compound, space group, method, remark, result
Ag(O2)F2, "C2/m, no. 12", r2SCAN+rVV10 shifted to the HSE06 gap, -, calculated onset above band gap 0.23 eV; onset of direct absorption at 10 per μm 2.97 eV; direct absorption at 589 nm 0.00 per μm; efficiency of an ideal solar cell 0.5 μm thick by direct absorption 11.0 %
SmDy2YN4, "P2/m, no. 10", r²SCAN, 4f levels left out, energy above hull 10 meV/atom; density 8.58 g/cm³
Ca2MnIr4Si3, "P-4m2, no. 115", r²SCAN, -, quadrupole coupling size (Mn) 9.74 MHz; highest NQR line (Mn) 2.92 MHz
Au6ZnGa, "P-1, no. 2", r²SCAN, -, mean interband ε2 from 800 to 2500 nm 52